DFT results

| crystal | space group | system | method | remark | F–S interatomic distance (most energetically favourable geometry identified) [Å] |
|---|---|---|---|---|---|
| Mo | Im-3m | F-S pair (F off-centre on a vacant Mo site and S on Mo's site), 108-site supercell | r2SCAN | the two sharing one site, which wasn't tried, may be lower | 2.67 |